We ran RPBE ΔSCF on r²SCAN+rVV10 geometries on a C atom (bonded to 3 H and C; one of 2 alike) of intact adsorbed Ru(EtCp)2 on bare Mo(110) slab (coverage 0.89 per nm²) (remark: not checked against measurements; partly dissociated, with a bond stretched by over 18%) and found that its core-level C 1s binding-energy shift (relative to C bonded to 3 H and C in gaseous Ru(EtCp)2, after adding the adsorbate-free surface's work function) is -1.14 eV.
We ran HSE06 ΔSCF on r²SCAN+rVV10 geometries on an N atom (in Cl2H2HfN; bonded to 2 H and Hf; accepting an H bond from O) of the adsorbed product of the step O-HfCl3* + NH3 → O-HfCl2(NH2)* + HCl (earlier: HfCl4 binds at O-H and loses Cl as HCl) on α-cristobalite SiO₂(101) surface with 4.9 single silanol groups per nm² (coverage 0.61 per nm²) (remark: its lab check passed, but had no case like this; the product may have lower forms) and found that its BE(N 1s) relative to E_vac of the surface prior to adsorption (single-line experimental calibration) is 403.94 eV.
We ran rev-vdW-DF2 on the reaction Si(CH3)2(OCH(CH2N(CH3)2)(CH3))* → Si(CH3)(OCH(CH2N(CH3)2)(CH3))* + CH3* on Cu(111) (remark: not checked against measurements) and found that its ΔEr (each adsorbed species calculated separately) is 0.75 eV.
When TaI5 (space group Pnma) is calculated with RPBE//rev-vdW-DF2 (remark: not checked against measurements), the enthalpy of formation at 298 K from solid Ta and I2 gas at 1 bar (harmonic approximation) is -0.429 eV per atom.
When a Pt_Si center in silicon (Si) (charge -1, spin 1/2, about C1 symmetry, nucleus: Si with 1 Pt at 2.34 Å and 3 Si at 2.34 to 2.38 Å, 2.34 Å from the atom with the most spin) is calculated with HSE06 (remark: not the lowest state that a search found; the ground state is unsure; rough, as it's sensitive to the k-mesh; the isotropic part lacks core polarization), the ²⁹Si principal hyperfine coupling constant (smallest in magnitude) is -107 MHz, the ²⁹Si hyperfine parameter A2 (principal values ordered by magnitude) is -108 MHz and the largest-magnitude principal value of the ²⁹Si hyperfine tensor is -164 MHz.
We ran optB88-vdW//rev-vdW-DF2 on adsorbed layer of Mo atoms on Si-terminated tetragonal MoSi₂(112) (1.24 nm² cell) (remark: not checked against measurements; the surface itself rearranges; at best metastable in rev-vdW-DF2; lies above a mixture of thinner and denser layers in rev-vdW-DF2) and found that its average formation energy per adsorbate at a coverage of 9.7 nm⁻², relative to bulk Mo is 0.62 eV.
We ran ωB97M-V//ωB97X-D3(BJ) on the gas-phase dissociative ionization e⁻ + SbI3 → SbI2 + I⁺ + 2 e⁻ (remark: not checked against measurements) and found that its reaction threshold energy from thermochemistry at 0 K is 12.25 eV.
When the reaction CHCCHCO* → CHCCH* + CO* on Rh(111) is calculated with r²SCAN+rVV10//rev-vdW-DF2 (remark: the same calculation in rev-vdW-DF2 missed its lab check; the slab's lower magnetic state isn't used), the intrinsic activation energy of the surface step, from the adsorbed reactant is 0.73 eV and the Ea,app (from the gas-phase reactant) is -3.89 eV.